## In2CuAuNi2 (P3m1)
MACE-MPA-0 (machine-learned potential) results
elastic constant C11: 176.2 GPa
elastic constant C12: 101.3 GPa
elastic constant C13: 81.77 GPa
elastic constant C33: 150.4 GPa
elastic constant C44: 15.27 GPa